Relaxed structures from a DFT study of an O vacancy holding one H in amorphous In-Sn-Zn oxide (In:Sn:Zn = 1:1:1)

They can include metastable forms and reference structures, such as a clean host or a free molecule. Learned potentials proposed many of the starting structures, and made any amorphous part.

A periodic cell (HIn20O89Sn20Zn20, charge +1), relaxed in HSE06:
150
Lattice="12.3666 0 0 0 12.3666 0 0 0 12.3666" pbc="T T T"
O 1.034 7.129 0.018
O 5.487 9.917 0.104
O 1.986 11.019 0.069
O 2.635 2.101 0.202
O 3.084 5.295 0.203
Zn 0.871 9.294 0.187
O 0.495 4.088 0.427
O 9.668 0.075 0.575
In 4.236 3.461 0.565
O 5.78 4.775 0.738
O 4.202 7.726 0.703
O 8.884 9.133 0.657
O 11.53 10.066 0.808
Zn 9.111 5.281 1.015
O 0.46 0.797 1.196
Sn 7.94 0.964 1.194
O 10.771 6.605 1.208
Zn 7.214 9.86 1.189
O 4.079 11.795 1.399
Sn 2.578 6.756 1.492
O 6.107 1.968 1.556
Sn 1.388 2.577 1.739
O 10.266 3.899 1.658
O 2.185 8.723 1.87
In 4.355 9.514 1.937
Sn 2.106 12.004 1.856
Sn 11.901 5.139 2.079
O 7.184 11.699 2.085
In 11.306 11.895 2.07
Zn 6.665 3.747 2.245
Zn 6.004 6.646 2.159
In 10.332 8.759 2.186
O 3.086 3.579 2.318
O 7.668 5.444 2.317
Zn 5.376 0.376 2.451
O 6.255 8.741 2.583
O 1.314 5.83 2.714
O 4.028 6.367 2.914
O 0.8 11.013 2.94
O 8.515 1.676 2.963
O 2.332 1.206 3.075
O 0.106 3.369 3.061
O 10.155 10.645 3.241
In 10.341 2.728 3.318
O 12.076 8.415 3.459
O 8.897 7.918 3.557
O 3.367 10.361 3.573
Zn 8.978 6.009 3.669
Sn 1.561 9.285 3.707
O 11.106 0.851 3.76
O 5.43 3.852 3.821
Sn 3.441 4.704 3.877
O 10.92 5.491 3.86
In 8.047 12.279 4.189
O 5.82 0.264 4.378
O 6.259 6.826 4.48
Sn 7.233 8.65 4.46
Zn 11.32 10.093 4.699
Zn 11.331 7.14 4.81
Zn 2.12 1.645 4.945
O 2.408 7.845 4.916
Zn 5.375 2.081 4.96
O 2.052 3.794 5.038
O 8.343 4.814 5.031
O 8.103 10.397 5.045
Zn 4.608 11.046 4.972
Zn 0.155 4.371 5.058
Sn 6.356 5.01 5.323
O 5.475 9.322 5.29
O 10.905 3.043 5.391
In 4.382 7.547 5.399
O 0.807 9.877 5.524
O 4.263 5.402 5.604
Sn 10.972 0.915 5.744
O 8.897 1.011 5.796
O 10.749 8.598 5.887
O 3.76 2.023 6.035
O 0.695 0.87 6.122
O 0.056 6.083 6.111
O 6.37 3.198 6.191
O 10.741 11.317 6.307
O 7.965 8.16 6.419
In 9.588 4.213 6.501
O 3.517 11.624 6.477
In 1.237 7.941 6.648
Sn 9.309 9.669 6.638
In 1.551 11.233 6.861
H 7.204 11.006 6.989
In 2.809 3.75 7.082
O 6.677 5.654 7.283
O 0.648 3.675 7.557
O 2.193 5.832 7.636
O 4.544 7.691 7.564
O 7.947 10.97 7.606
In 4.282 0.703 7.736
Zn 8.635 1.401 7.703
O 10.778 1.283 7.795
O 2.317 9.419 7.835
O 8.431 3.349 7.995
Sn 6.373 3.767 8.09
O 10.511 5.126 8.083
Sn 0.102 5.542 8.146
Sn 6.957 7.558 8.137
Zn 4.283 9.667 8.135
In 0.497 1.749 8.258
O 4.454 4.372 8.299
O 2.703 1.937 8.434
O 0.222 7.542 8.419
O 5.404 11.251 8.401
O 10.142 9.766 8.481
In 10.869 11.662 8.509
O 5.881 1.814 8.564
O 0.594 11.937 8.568
Sn 3.821 6.209 8.739
O 8.285 6.602 9.35
Zn 11.508 8.745 9.391
O 8.179 0.638 9.476
Sn 7.093 11.257 9.491
In 9.26 4.583 9.724
Zn 2.042 8.808 9.693
O 6.978 3.831 10.049
O 2.359 4.058 10.126
O 5.258 6.532 10.142
O 2.628 6.987 10.14
O 2.979 0.116 10.347
O 12.226 5.434 10.327
O 3.985 9.487 10.274
O 0.695 1.724 10.422
Sn 6.503 1.808 10.516
Sn 2.757 2.141 10.501
O 10.319 2.966 10.499
O 0.588 9.719 10.531
O 8.155 10.062 10.618
O 10.947 11.958 10.589
In 0.88 11.855 10.746
Zn 9.722 1.21 10.997
In 8.533 7.88 11.042
O 10.532 8.313 10.985
O 6.052 12.254 10.972
O 4.718 2.525 11.079
Zn 11.998 3.276 11.232
Sn 1.685 5.53 11.217
In 6.634 5.425 11.37
Sn 5.043 8.196 11.36
O 8.761 5.564 11.572
In 4.181 11.361 11.573
Zn 11.489 6.873 11.775
In 9.994 10.475 11.788
O 7.973 1.948 11.862
O 6.768 7.456 12.05
